Calculations on Ti₇CN₆ in No. 166 (under uniaxial strain of -3.6% in the [11̄00] direction) with DFT (PBEsol) yield a density of states within about 0.4 eV of the Fermi energy of 0.366 states/eV per atom, an elastic strain energy of 18.91 meV/atom and an axial stress under uniaxial loading (tensile positive) of -17.95 GPa.
With DFT (PBE), we obtain for orthorhombic tridymite (silica) in No. 20 (+1.5% [100] uniaxial strain, lateral dimensions fixed) an elastic strain energy of 0.604 meV/atom and an axial stress under uniaxial loading (tensile positive) of 0.958 GPa.
Calculations on HZO (HfZrO₄) in No. 7 ((001) in-plane biaxial strain of -1.5%) with DFT (PBE) yield a unit-cell parameter a of 5.089 Å, a b lattice parameter of 5.139 Å, a c lattice constant of 5.419 Å, a mass per unit volume of 7.919 g cm⁻³, an average nearest-neighbor distance ⟨d_NN⟩ of 2.065 Å and a min. Zr–1NN distance of 2.030 Å.
Calculations on GeSi₄ in No. 8 ((100) in-plane biaxial strain of -1%) with DFT (PBE) yield a computed energy gap of 0.48 eV. Experiment gives Si0.8Ge0.2 (alloy, amorphous) an optical gap of 1.62 eV (film, hydrogenated (a-Si1-xGex:H), glow discharge).